Compound	Space group	System	lab value	Method	Remark	Result
FePS3	C2/m	sheet, 2 layers	-	LDA	-	largest spin moment on one atom 3.082 μB
PbFCl-type LaOCl	-	-	a = 4.12, c = 6.882 Å (298 K, X-ray powder diffraction), density 5.41 g/cm³	PBEsol	-	lattice constant a 4.076 Å; lattice constant c 6.843 Å; density 5.560 g/cm³; mean distance to the nearest neighbour 2.615 Å; shortest distance between two atoms 2.370 Å
TiWS4	Cm	-	-	r2SCAN+D3(BJ)	-	density of states within about 0.4 eV of the Fermi level 0.279 states/eV per atom
GeSiO<sub>4</sub>	Pc	(010) surface plane, 5.1 Å thin film	-	PBEsol	-	mean distance to the nearest neighbour 1.648 Å; distance between the film's outermost nuclei 2.835 Å; shortest distance between two atoms 1.609 Å
MoSeTe	P-3m1	sheet, 4 layers	-	PBE+D3(BJ)	-	mean distance to the nearest neighbour 2.597 Å; height between the outermost atoms 23.27 Å; mean spacing of the layers 6.563 Å
orthorhombic perovskite ZrSrO<sub>3</sub>	Pnma	-	formation enthalpy -1767.3 kJ/mol, or -3.6634 eV/atom (298 K)	TPSS	doubtful: it includes the strain energy of another functional's geometry	formation energy -3.38 eV per atom
Sn3GeO8	Immm	neutral Sn vacancy (site 2 of 2), 24-atom cell	-	r2SCAN	-	net spin moment of the cell 4 μB; largest spin moment on one atom 0.695 μB
Hf2ZrS6	C2/m	-	-	PET-OMAD-S+D3(BJ) (machine-learned potential)	-	formation energy -1.71 eV per atom
AlIn<sub>3</sub>P<sub>3</sub>Sb	Amm2	neutral antisite In on the Sb sublattice (In<sub>Sb</sub>), 32-atom supercell	-	HSE06	doubtful: the moment doesn't fit the electron count, so bands are partly filled on this k-mesh	calculated gap between filled and empty levels 0.000 eV; net spin moment of the cell 0.997 μB; largest spin moment on one atom 0.142 μB
MnMg	Pm-3m	Cu dopant on a Mn site (Cu<sub>Mn</sub>), 1/16 substitution	-	PET-OMat-S (machine-learned potential)	-	substitution energy -0.55 eV
Zn<sub>3</sub>CdO<sub>4</sub>	P3m1	N dopant on an O site (N<sub>O</sub>) (site 1 of 4), with 6.25% nitrogen	-	PBE	-	lattice constant a 3.340 Å; lattice constant c 11.04 Å; mean distance from the doped site to its 4 nearest neighbours 1.973 Å; change in volume per atom -0.201 %
MoGe<sub>2</sub>	-	(001) film, t ≈ 12 Å, outermost Ge atoms replaced with Si	-	r2SCAN	-	work function 4.52 eV
TaSiC<sub>2</sub>	R3m	(11-20) surface plane, 9.6 Å thin film	-	RPBE	-	density of states within about 0.2 eV of the Fermi level 0.239 states/eV per atom
BiSbSeTe2	R3m	sheet, 1 layer	-	LDA	-	formation energy -0.11 eV per atom
NiIr<sub>2</sub>Si<sub>6</sub>	C2/m	neutral antisite Ni on the Si sublattice (Ni<sub>Si</sub>) (next to 2 Ir, 2 Ni and 6 Si), 36-atom supercell	-	revPBE	-	density of states within about 0.4 eV of the Fermi level 0.373 states/eV per atom
CdZnNCl	R3m	(11-20) surface, 6.9 Å film	-	PBE+D3	-	ionization energy 4.73 eV